a bilayer of GaSe-type In2SSe (Se-In-In-S from the bottom) on GaSe-type In2SSe (S-In-In-Se from the bottom) in AbbA BccB stacking (sites lettered from the bottom, anions in capitals) was studied in optB86b-vdW (remark: not checked against measurements; sensitive to the choice of valence shells), where its vertical distance between the nearest atomic planes of adjacent layers equals 3.043 Å.
Within DFT-LDA, a HfS₂-supported HfSSe layer (Se-Hf-S bottom to top) in AbC AbC registry (sites lettered from the bottom, anions in capitals, strained to a common lattice) (remark: not checked against measurements) is found to have a vertical distance between the nearest atomic planes of adjacent layers of 2.828 Å, a potential step (top vacuum minus bottom vacuum) of 21.6 mV, an in-plane rigid-layer mode frequency of 18.5 1/cm and a LB mode frequency (rigid-layer approximation) of 34.5 1/cm.
BP atop Se-W-S (bottom to top) WSSe, AbA Ba stacking (sites lettered from the bottom, anions in capitals, strained to a common lattice) was studied in r²SCAN+rVV10 (remark: not checked against measurements), where its vertical distance between the nearest atomic planes of adjacent layers equals 3.544 Å, its potential step (top vacuum minus bottom vacuum) equals -664.5 mV, its in-plane rigid-layer mode frequency equals 11.6 1/cm, its LB mode frequency (rigid-layer approximation) equals 50.2 1/cm and its electron transfer between the layers (positive when the upper layer gains electrons) equals -3.52 ×10¹² cm⁻².
AbBcBbA BcCaCcB-stacked bilayer WSi₂N₄ with parallel layer orientation (at -4% biaxial strain, sites lettered from the bottom, anions in capitals) was studied in DFT-LDA (remark: not checked against measurements), where its vertical distance between the nearest atomic planes of adjacent layers equals 3.017 Å, its potential step (top vacuum minus bottom vacuum) equals 82.6 mV, its in-plane rigid-layer mode frequency equals 11.9 1/cm, its LB mode frequency (rigid-layer approximation) equals 22.2 1/cm and its ΔV (electrostatic potential averaged over atomic sites, top layer − bottom layer) equals 80.0 mV.
2L H-WTe₂ (parallel, AbA BcB) (sites lettered from the bottom, anions in capitals) was studied in r²SCAN+rVV10, where its vertical distance between the nearest atomic planes of adjacent layers equals 3.593 Å, its in-plane rigid-layer mode frequency equals 12.7 1/cm and its LB mode frequency (rigid-layer approximation) equals 20.9 1/cm.
the SWSe/SeWS bilayer of Janus WSSe in the AbA BcB configuration (at -2% biaxial strain, sites lettered from the bottom, anions in capitals) was studied in rev-vdW-DF2 (remark: not checked against measurements; sensitive to the choice of valence shells), where its vertical distance between the nearest atomic planes of adjacent layers equals 3.264 Å.